Crystal  Space group  System  Theory  Remark  Result
amorphous In-Zn-O with In:Zn = 1:5  -  O atom (bonded to 4 Zn; 3.29 Å from the defect) at an O vacancy (charge 0; the missing O was bonded to 1 In and 3 Zn; nearest metals In at 2.1 Å, Zn at 2.2 Å, Zn at 2.5 Å, Zn at 2.7 Å and Zn at 3.1 Å)  r²SCAN  such values missed their lab check; a learned potential made the glass; it may ionize in a larger cell  C_Q(¹⁷O) 2.44 MHz; asymmetry parameter η of the electric field gradient tensor 0.69
baddeleyite-type HfO₂  -  H-Si pair (Hᵢ–Si_{Hf}), net spin 0 μB at charge +1 and 1 μB at charge 0  HISS  one charge is never the lowest (negative U); this method missed its lab check  donor level (+/0) above Ev 5.23 eV; donor level (+/0) below Ec 1.35 eV
a single P adatom on bare NiAl(110)  -  -  transition-state theory on RPBE with r2SCAN+rVV10's prefactor  the same calculation in r2SCAN+rVV10 missed its lab check on barriers  site-to-site jump frequency per path along the easiest direction at 25 °C 180 s⁻¹; site-to-site jump frequency per path along the easiest direction at 100 °C 24000 s⁻¹; site-to-site jump frequency per path along the easiest direction at 250 °C 6.2e+06 s⁻¹; site-to-site jump frequency per path along the easiest direction at 400 °C 1.4e+08 s⁻¹
Ni2Al3  P-3m1  Ag migration by the vacancy mechanism, on Al's site, paired with a vacancy of Al  RPBE on r2SCAN geometries  the same calculation in r2SCAN missed its lab check; an upper bound  Q at fixed vacancy concentration 0.68 eV
bare (110) surface of RuAl  -  ordered monolayer of the alkyne C14H26 (R-C≡CH → RCC* + ½ H2, R = dodecyl), 3.99 molecules per nm², 1 per cell  rev-vdW-DF2  this kind of calculation missed its lab check; r2SCAN+rVV10's magnetism here may be an artefact; such changes were mostly too negative  work function shift relative to the uncoated surface -0.74 eV
bimolecular gas-phase insertion step SiHCl + MoOCl₄ → MoO(SiHCl₂)Cl₃  -  -  CCSD(T)//ωB97X-D3(BJ)  the same calculation in ωB97M-V missed its lab check on transition metals' reaction enthalpies  enthalpy change of the reaction at 298 K -255.7 kJ mol⁻¹
amorphous Ga-Zn oxide (Ga:Zn = 1:2)  -  O atom (bonded to 1 Ga and 2 Zn at 1.81 to 2.10 Å), defect-free, quenched sample 4  HSE06 on r2SCAN geometries  such values missed their lab check; a learned potential made the glass  C_Q(¹⁷O) -2.79 MHz
clean W(110)  -  Co atom (in C11H10Co2O5; bonded to 4 C and Co, and to 2 W of the surface) of the adsorbed product of the step CCTBA → CO* + C11H10Co2O5* (CCTBA dissociates at its Co-C bond), coverage 0.88 per nm²  r2SCAN on r2SCAN+rVV10 geometries  the product may have lower forms  ground-state Bader charge of Co 0.34 e; atoms-in-molecules (AIM) charge on Co with the core vacancy present and its charge counted 0.24 e; increase in the adsorbate's Bader electron population with the core hole (an overestimate of the charge transfer) 0.97